Calculated properties

Mn on Ga's site next to Sc on Ga's site in wurtzite GaN [P63mc] (charge +2, spin 1, about Cs symmetry, nucleus: Ga with 4 N at 1.92 to 2.06 Å, 3.27 Å from the atom with the most spin, mean of 2 alike) was studied in PBEsol on HSE06 geometries, where its quadrupole coupling eQVzz/h of ⁶⁹Ga equals 29.8 MHz and its net spin on the atom (in its Voronoi cell) equals 0.009 electrons.
Tc incorporated on the Ga sublattice in β-gallia (charge +2, spin 1, on the Ga site with 6 O at a mean 2.00 Å, about C1 symmetry, nucleus: Ga with 6 O at 1.91 to 2.16 Å, 3.14 Å from the atom with the most spin) was studied in PBEsol on HSE06 geometries, where its quadrupole coupling eQVzz/h of ⁶⁹Ga equals 13.2 MHz and its net spin on the atom (in its Voronoi cell) equals 0.012 electrons.
Within r²SCAN on HSE06 geometries, C incorporated on the N sublattice paired with Ga incorporated on the Al sublattice in w-aluminum nitride (charge +1, spin 1, about C1 symmetry, nucleus: Ga with 3 N at 1.90 to 1.94 Å and 1 C at 2.00 Å, part of the defect, 2.0 Å from the atom with the most spin) is found to have a quadrupole coupling eQVzz/h of ⁶⁹Ga of -14.3 MHz and a net spin on the atom (in its Voronoi cell) of 0.019 electrons.